F interstitial diffusion within the plane of the Σ5 (310)[001] symmetric tilt GB in CsCl-type NiAl
functional: r2SCAN
remark: not checked against measurements
segregation energy referenced to the identical defect in bulk NiAl (negative values favor segregation): -2.26 eV